{"compound": "Si dangling bond (backed by three Si) with added CH3 near the interface of SiO2 on Si0.75Ge0.25(001) strained to Si", "system": "0.8 Å into the Si0.75Ge0.25 from interface 2", "method": "DFT (r2SCAN)", "remark": "one site in one model; the site was built around H, so may be tight; a lower structure may be missing; its depth differs with its charge; not checked against measurements", "binding energy of CH3 at the defect relative to a free CH3 radical (positive if bound), same charge 0 before and after [eV]": 2.35, "binding energy (positive if bound) relative to a free CH3 radical, Fermi level at the VBM of Si0.75Ge0.25 [eV]": 2.35, "ΔEb (positive if bound) vs. free •CH3, EF = (E_VBM + E_CBM)/2 of Si0.75Ge0.25 [eV]": 2.35, "E_bind (> 0 for bound) with respect to free CH3•, EF at CBM(Si0.75Ge0.25) [eV]": 2.21}
{"compound": "a Si dangling bond (backed by two Si and one O) with added CH3 near the interface of HfO2 on Si(001)", "system": "0.5 Å into the Si from interface 1, the upper (001) face of Si against HfO2", "method": "hybrid DFT (HSE06)", "remark": "one site in one model; the site was built around H, so may be tight; a lower structure may be missing; not checked against measurements", "binding energy of CH3 at the defect relative to a free CH3 radical (positive if bound), same charge 0 before and after [eV]": 2.80, "binding energy (positive if bound) relative to a free CH3 radical, Fermi level at the VBM of Si [eV]": 2.51, "ΔEb (positive if bound) vs. free •CH3, EF = (E_VBM + E_CBM)/2 of Si [eV]": 2.80, "CH3 binding energy vs. the free radical, positive when bound, EF at the Si CBM [eV]": 2.70}